Simulation summary

Crystal  Symmetry  Case  Functional  Remark  Result
CsRbSr2As2  P4mm  -  HSE  -  average volume per atom 40.8 Å^3/atom
SrZnGa  Imm2, No. 44  -  r²SCAN  -  electronic density of states near the Fermi level (within about 0.2 eV) 0.408 states/eV per atom; ħω_p (directional average) 3.404 eV; orientationally averaged ρλ figure of merit 23.61 10⁻¹⁶ Ω m²
CuAg  Fd-3m, No. 227  lattice parameters set to PdAg values  LDA  -  calculated band-gap energy 0.00 eV
FeIr3  P4/mmm, No. 123  biaxially strained by +2.25% in the (001) plane, cell otherwise fixed  PET-OMat-S (machine-learned potential)  -  highest Γ-point phonon frequency of the simulation cell 205.2 cm⁻¹; energy relative to the unstrained structure 24.45 meV per atom; half-trace of the in-plane stress tensor (compression negative) 12.52 GPa
LaPdMnGe2  I-4m2, No. 119  +1% equibiaxial strain in (110)  HSE  -  net spin moment 0.90 μB/atom
BaPdO3  C2/m, No. 12  -  PBEsol0  -  calculated minimum direct energy gap 4.153 eV
ScMo2Al4  I4/mmm, No. 139  -  GGA-PBEsol  -  elastic stiffness coefficient c33 313.4 GPa; elastic stiffness coefficient c44 78.33 GPa; isotropic Poisson ratio (VRH) 0.238; longitudinal sound speed in the polycrystalline material 7.269 km s⁻¹; aggregate shear-wave velocity VS 4.259 km s⁻¹; Debye temperature (elastic) 554.5 K
TiWSi  P4/nmm, No. 129  lattice parameters set to TiVSi values  r²SCAN  -  avg. NN distance rNN 2.507 angstrom; W-site bond length averaged over the 8 nearest neighbours 2.558 angstrom
Pd2Tl3  P-3m1  -2.4% biaxial strain in the (10-10) plane, other dimensions held  PET-OMat-S (machine-learned potential)  without LO-TO splitting  highest-frequency Γ mode without LO–TO splitting 160 cm⁻¹
WNi2  Immm, No. 71  -  SevenNet-0 (machine-learned potential)  -  average volume per atom 12.5 Å^3/atom
Cd2HgZnSe3S  Pmm2, No. 25  -  GGA-PBEsol  -  formation energy per atom -0.51 eV per atom
Zr2As  I4/mmm, No. 139  +2% axial strain in the [001] direction  HSE  -  average volume per atom 19.7 Å^3/atom
TiMoS3Se  P3m1  +2.25% uniaxial strain along [11-20]  BEEF-vdW  -  average volume per atom 21.0 Å^3/atom
TiMnRhPb  F-43m, No. 216  -  HSEsol  without LO-TO splitting  highest-frequency Γ mode without LO–TO splitting 248 cm⁻¹
Y3RuNi2  P4/mmm, No. 123  -  r²SCAN  -  ρ(300 K) 11.1 uOhm cm
ordered In0.2Al0.8Sb  Cm, No. 8  -  OFR2  -  formation energy per atom -0.21 eV per atom